Within r2SCAN meta-GGA, Al3 Ga1 In6 P10 (Pm) (-3% equibiaxial strain in (100)) is found to have an electron effective mass m* of 0.39 mₑ. Ga2STe2 (Imm2) (-1.5% biaxial strain in the (100) plane) was studied in r2SCAN meta-GGA, where its electron effective mass m* equals 0.30 mₑ.